[r2SCAN+rVV10] Rb5SbO4Cl2 (Amm2, No. 38): mean atomic volume = 25.6 Å3/atom
[r²SCAN] YSiSe3 (P21/c, No. 14): m* of holes at 7° from the normal to (001) = 0.47 m0, m* of holes at 7° from the a-axis = 1.5 m0, m*h,b = 2.3 m0
[r²SCAN] BaEuAl4O8 (P-31m, No. 162): electron band mass = 0.42 m0
[r²SCAN] FeCoIrZn (F-43m, No. 216): net magnetic moment μ = 1.23 μ_B/atom
[r²SCAN] Sr4Pt2Cu (R-3m, No. 166): incompressibility = 40 GPa
[r²SCAN] Pt2ZrAl (P63/mmc, No. 194) (remark: metallic, and in good metals electrons carry most of the heat): Pugh ratio (K/G) = 2.69, speed of sound (longitudinal) = 4.83 km s⁻¹, shear sound velocity = 2.41 km s⁻¹, average speed of sound = 2.70 km s⁻¹, Debye temperature θD = 312 K, minimum lattice thermal conductivity = 0.81 W/(m K)
[r²SCAN] Li2EuGeSe4 (I-42m, No. 121): electron mass m* in the basal (ab) plane = 0.54 m0, me*[001] = 0.42 m0
[r²SCAN] PrPt (Cmcm): formation energy per atom = -1.21 eV per atom [measured: formation enthalpy = -206.9 kJ/mol (298 K, high temperature calorimetry)]
[r2SCAN+rVV10] BaSrSeF2 (P4mm): n-type DOS effective mass = 0.48 m0, electron effective density of states (Nc) at 300 K = 8.4e+18 cm⁻³, energy separation to the next conduction band = 0.92 eV, effective mass of a hole (m*h) = 1.3 m0, hole DOS mass mdh = 4.4 m0, effective valence band density of states (300 K) = 2.3e+20 cm⁻³
[r²SCAN] CdTi(PO4)2 (C2/m, No. 12): n-type DOS effective mass = 6.4 m0, electron effective density of states (Nc) at 300 K = 4e+20 cm⁻³, energy separation to the next conduction band = 0.21 eV, effective mass of a hole (m*h) = 2.4 m0, hole DOS mass mdh = 2.8 m0, effective valence band density of states (300 K) = 1.2e+20 cm⁻³
[r²SCAN] Mg4IrPt3 (P4/mmm, No. 123): average net Bader charge per Mg atom = 1.63 e, average net Bader charge per Ir atom = -1.73 e, average net Bader charge per Pt atom = -1.59 e
[r²SCAN] SmNiB4 (I4/mmm, No. 139): Sm 5d orbital occupancy per atom = 2.0, occupied Sm 5d band center relative to the Fermi level = -3.94 eV, Ni 3d orbital occupancy per atom = 8.7, occupied Ni 3d band center relative to the Fermi level = -2.67 eV, B 2p orbital occupancy per atom = 2.5, occupied B 2p band center relative to the Fermi level = -4.76 eV
[r²SCAN] RhNpRuO6 (P-31c, No. 163): net magnetic moment μ = 0.00 μ_B/atom
[r²SCAN] CoNi (I41/amd): real permittivity ε′ at 633 nm = -8.7, imaginary dielectric function ε2(633 nm) = 24
[HSE06] glaserite-type Rb1.5Na0.5RuO4: calculated Eg = 2.58 eV
[r²SCAN] Li4Cd2Sn (R-3m, No. 166): absorptive part of the interband relative permittivity at 0.5 eV = 11, absorptive part of the interband relative permittivity at 0.75 eV = 35, absorptive part of the interband relative permittivity at 1 eV = 29, absorptive part of the interband relative permittivity at 1.25 eV = 25, absorptive part of the interband relative permittivity at 1.5 eV = 21, absorptive part of the interband relative permittivity at 2 eV = 11